Computed values

| compound | system | method | remark | result |
|---|---|---|---|---|
| SiH2I2 on Si-precovered (11.8 nm⁻²), Si-terminated TaSi2(10-12) | 1.53 nm² cell | rev-vdW-DF2 | this method missed its lab check on clean surfaces | ΔE_ads (negative for stable adsorption) -0.70 eV |
| Mo(CO)6 on bare TiN(111) (Ti termination) | coverage 1.08 per nm², intact | vdW-DF2 | the same calculation in r2SCAN+rVV10 missed its lab check | binding energy to the surface (negative if bound) -7.17 eV |
| AlEt3 adsorbed on fluorinated bixbyite In2O3(111), with 3.4 bridging F per nm² | coverage 0.56 per nm², intact | RPBE-D3//r2SCAN+rVV10 | not checked against measurements; counts from the monomer, though the vapour can be largely dimers; at best metastable, as a reacted form is lower in r2SCAN+rVV10 | binding energy to the surface (negative if bound) -1.63 eV |
| N2 on the fully Si–CH3 terminated Si(111) surface | coverage 0.87 per nm², intact | RPBE-D3//r2SCAN+rVV10 | not checked against measurements | binding energy to the surface (negative if bound) -0.08 eV |
| Si2H6 adsorbed on aminated monoclinic HfO2(001), with 3.8 bridging NH2 and 3.8 bridging OH per nm² | coverage 0.95 per nm², intact | ωB97M-V//r2SCAN+rVV10 | not checked against measurements; the surface is metastable, as it has a lower form | binding energy to the surface (negative if bound) -0.58 eV |
| NH3* on CH2CHCH2-precovered Ir(211), 1.8 CH2CHCH2 nm⁻² | 1.09 nm² cell | optB88-vdW//rev-vdW-DF2 | the same calculation in rev-vdW-DF2 missed its lab check on clean surfaces | ΔE_ads (negative for stable adsorption) -1.14 eV; ΔE_ads relative to the clean surface (positive = weaker adsorption) 0.30 eV |
| Cu(Me-amd) adsorbed on Al-terminated θ-CuAl2(001) precovered with 21.9 Cu per nm² | 1.46 nm² cell, Me-amd: N,N'-dimethylacetamidinate | rev-vdW-DF2 | this method missed its lab check on clean surfaces; the surface itself rearranges; the layer rearranges into a lower form than its reference; an adsorbed state may be short-lived; the layer has a lower arrangement that the search missed; the layer is metastable | ΔE_ads (negative for stable adsorption) -4.51 eV |
| pyridine adsorbed on Pt(111), with a quarter layer of O in fcc hollows (2×2) | coverage 0.94 per nm², intact | rev-vdW-DF2 | not checked against measurements; at best metastable, as a reacted form is lower in r2SCAN+rVV10 | binding energy to the surface (negative if bound) -1.26 eV |
| SiH2Cl2 on monoclinic ZrO2(001) after fluorination to 7.5 bridging F per square nanometre | coverage 0.93 per nm², intact | r2SCAN+rVV10 | not checked against measurements; at best metastable, as a reacted form is lower in r2SCAN+rVV10 | binding energy to the surface (negative if bound) -0.67 eV |
| AlI3 on the Al/Co-terminated (110) surface of CoAl at an initial Cl coverage of 6.6 atoms nm⁻² | 0.91 nm² cell | r2SCAN+rVV10//rev-vdW-DF2 | the same calculation in rev-vdW-DF2 missed its lab check on clean surfaces; the energy of spin polarization is rev-vdW-DF2's; the layer rearranges into a higher form than its reference, and a lower one may exist; the slab's lower magnetic state isn't used | ΔE_ads (negative for stable adsorption) -1.71 eV |
| TiCpCl3 adsorbed on Al-terminated γ-TiAl(110) precovered with 6.6 H per nm² | 1.37 nm² cell | rev-vdW-DF2 | this method missed its lab check on clean surfaces; the layer rearranges into a lower form than its reference | ΔE_ads (negative for stable adsorption) -1.76 eV |
| AlCl3 adsorbed on the (100) facet of NiAl with Al as the terminating layer | - | rev-vdW-DF2 | this method missed its lab check | ΔE_ads (negative for stable adsorption) -2.74 eV; reaction energy of formation from solid aluminum, gaseous HCl and gaseous H2 -5.74 eV |
| adsorption structure of H2O2 on bare, non-hydroxylated β-Si3N4(0001) | coverage 0.67 per nm², intact | RPBE-D3//r2SCAN+rVV10 | not checked against measurements; the surface is metastable, as it has a lower form; at best metastable, as a reacted form is lower in r2SCAN+rVV10 | binding energy to the surface (negative if bound) -1.62 eV |
| Rh(acac)(CO)2 adsorbed on Rh(211) precovered with 11.2 B per nm² | 1.78 nm² cell, acac: acetylacetonate | rev-vdW-DF2 | this method missed its lab check on clean surfaces; the surface itself rearranges | ΔE_ads (negative for stable adsorption) -3.36 eV |
| I_ad on Cp/Ru(0001) with a Cp surface density of 1.9 nm⁻² | 1.59 nm² cell | optB88-vdW//rev-vdW-DF2 | the same calculation in rev-vdW-DF2 missed its lab check on clean surfaces | ΔE_ads (negative for stable adsorption) -3.47 eV |
| Ni(tmeda)Cl2 adsorbed on Ni/Si-terminated NiSi(111) precovered with 5.2 Cl per nm² | 1.54 nm² cell, tmeda: tetramethylethylenediamine | RPBE//rev-vdW-DF2 | the same calculation in rev-vdW-DF2 missed its lab check on clean surfaces; the layer rearranges into a higher form than its reference, and a lower one may exist; the search may have missed a lower arrangement of the layer; may be bound too weakly, as this method favours another spin | ΔE_ads (negative for stable adsorption) 0.91 eV |